Calculated properties

HSE predicts that ZnCu2SiS2Se2 in Fmm2 ((001) in-plane biaxial strain of -1%) has a theoretical smallest valence-to-conduction band gap at the same k-point of 2.034 eV, an E(ε) − E(0) of 1.192 meV per atom and an average in-plane stress (σ_xx + σ_yy)/2 (tensile > 0) of -0.985 GPa.

LDA predicts that Mo2STe3 in P-3m1 ((0001) in-plane biaxial strain of -3%) has an E(ε) − E(0) of 26.12 meV per atom and an average in-plane stress (σ_xx + σ_yy)/2 (tensile > 0) of -6.582 GPa.